Computed values

PBEsol on HSE06 geometries gives La on Zr's site in HfZrO4 in Pc (polar orthorhombic phase, Hf and Zr in alternate (001) planes, charge +1, spin 1, about C1 symmetry, nucleus: Hf with 7 O at 2.02 to 2.27 Å, 8.31 Å from the atom with the most spin) (remark: a lower, rearranged state exists; the defect's images may have set the spin's place) a net spin on the atom (in its Voronoi cell) of 0.007 electrons.
PBEsol on HSE06 geometries gives a B–Ti defect pair (B_{Si}–Ti_{Hf}) in HfSiO4 in No. 141 (charge 0, spin 1/2, about Cs symmetry, nucleus: Hf with 8 O at 2.09 to 2.31 Å, 2.31 Å from the atom with the most spin) (remark: a lower, rearranged state exists) a net spin on the atom (in its Voronoi cell) of -0.010 electrons.